First-principles data

- trigonal Li₂SnN₂ in P3̄m1: r2SCAN meta-GGA enthalpy of formation -0.38 eV per atom